First-principles data

| Compound | Space group | System | Functional | Energy relative to the unstrained cell [meV/atom] | Mean in-plane stress, positive in tension [GPa] |
|---|---|---|---|---|---|
| YIn$_{4}$N$_{5}$ (yttrium indium nitride) | I4/m, #87 | +0.75% biaxial strain in the (001) plane | PET-MAD-S 1.6 (machine-learned potential) | 1.286 | 2.095 |